DFT results

Formula	Symmetry	Case	Theory	Remark	Result
B impurity at the coincidence interface of (111)-oriented Cu and (0001)-oriented Ru	-	one solute atom per 0.72 nm², matched at 13:12 surface cells, rotated by 16.1°, Ru strained by -2.7% and -2.7%	r2SCAN meta-GGA	this method missed its lab check; an idealized interface, with no sites tried inside the Ru; the conductor would break within itself first	change in ideal work of separation per segregant atom, Rice-Wang thermodynamic model, segregant on the Ru fracture surface (negative if embrittling) 0.13 eV; change in work of separation per unit area (solute on the Ru fracture surface) 0.03 J/m²
intermediate of the gas-phase ligand exchange TiBr4 + Al(N(CH3)2)3 → Ti(N(CH3)2)Br3 + Al(N(CH3)2)2Br	-	singlet, with both the old and the new bonds	ωB97M-V//ωB97X-D3(BJ)	not checked against measurements	H(298 K) − ΣH(free reactants, 298 K) -117.3 kJ mol⁻¹
TaSi2	P6_222, no. 180	substitutional Ti on the Si site	PBEsol + defect scattering theory	not checked against measurements	isotropic average of the dilute-limit defect resistivity per at.% 43.5 μΩ cm per at.%
B4C	Cm, no. 8	Ta interstitial	r2SCAN with HSE06 band edges	a lower state may be missing; spin-orbit coupling matters here, and is left out; less sure for a partly filled d or f shell; a charge may not be stable; the host's gap may be too narrow	(0/+1) level relative to the valence band maximum 2.35 eV; (0/+1) level's depth below the conduction band minimum 1.45 eV; (-1/0) level relative to the valence band maximum 2.44 eV; (-1/0) level's depth below the conduction band minimum 1.36 eV
a-InGaZnO (In:Ga:Zn = 1:1:2)	-	Zn atom (bonded to 4 O at 1.93 to 2.11 Å) (the higher in coupling of 2 such), defect-free, quenched sample 4	LAK on r2SCAN geometries	such values missed their lab check; a learned potential made the glass; the sign means little, as η is near 1	C_Q (e²qQ/h) of ⁶⁷Zn 18.6 MHz
Rh	Fm-3m	Ag migration by the vacancy mechanism, on Rh's site, paired with a vacancy of Rh	r2SCAN meta-GGA	not checked against measurements	activation energy for migration in three dimensions 1.83 eV; maximum saddle-point energy of the dopant-moving jumps, with the lowest dopant–vacancy pair as zero 1.04 eV; impurity–vacancy binding energy (positive if attractive) 0.20 eV
the aqueous oxidation of the Si-Si bond of SiH(OSiH3)(SiH3)-SiH3 (a cluster model of silicon's native oxide) by H2O2	-	3 further explicit waters, etchant at 1 mol/L, multistep oxidation	B3LYP-D4/C-PCM	this method missed its lab check	ΔG(lower → upper point) at T = 25 °C using the barrier-determining pair from ωB97M-V 97.4 kJ mol⁻¹
Mg_5/c-TaN(100) (clean surface, distorted cubic substrate)	-	unreacted with the surface	RPBE	the same calculation in r2SCAN+rVV10 missed its lab check; a larger cell may hold a lower, longer shape; a soft, vacancy-free slab, unlike the real crystal	energy of the heaped or upright form less the flat-lying form 0.33 eV
asymmetric 40.5° grain boundary (5 -14 3)/(-5 -13 6) (Σ23) in CsCl-type OsAl	-	-	PBEsol + Landauer transport	the same calculation in r2SCAN missed its lab check on pure metals' clean boundaries; a lower structure may exist; a form of nearly equal energy has another resistance	resistance-area product 1.37 fΩ m²; ⟨R⟩ for electrons impinging from the (5 -14 3) grain 64.5 %; ⟨R⟩ for electrons impinging from the (-5 -13 6) grain 65.4 %; ballistic Landauer conductance per unit area 0.4735 ×10¹⁵ S/m²
breaking of the H–O bond of surface-bound OH, giving H* and O*, on Ir(111) predosed to 9.7 O per nm²	-	1.03 nm² cell	optB88-vdW//rev-vdW-DF2	not checked against measurements; the layer rearranges into a higher form than its reference, and a lower one may exist; the search may have missed a lower arrangement of the layer	energy of reaction with all species adsorbed separately 0.93 eV
reaction SiI3N(C(CH3)(NCH3))(CH3)* → SiI2N(C(CH3)(NCH3))(CH3)* + I* on Sc/Si-terminated ScSi(010) (axes c < a < b)	-	-	rev-vdW-DF2	this method missed its lab check; it probably has a faster way to split; no saddle, as the path falls straight to the products; a reactant or product has no intact minimum; further bonds break past the saddle	apparent barrier along the proposed path, referenced to the gas-phase reactant -2.16 eV
wurtzite AlN with 8.33% B on the cation sublattice	-	stress-free, one quasi-random Al44B4N48 cell, lowest unconstrained path found for polarization reversal in 48 formula units	DFT-LDA	not checked against measurements	switching barrier Eb 87.0 meV per formula unit